First-principles data

- Y6BS5 (C2/m), neutral S vacancy (site 2 of 3), 36-atom cell: DFT (PBEsol) near-Fermi-level density of states (DOS, window half-width ≈ 0.4 eV) 0.334 states/eV per atom
- B₇P₄AsSb₂ (Cm), neutral point defect v_Sb (site 1 of 2), 28-atom supercell: DFT (LDA) (remark: doubtful: the moment doesn't fit the electron count, so bands are partly filled on this k-mesh) theoretical occupied-unoccupied gap 0.000 eV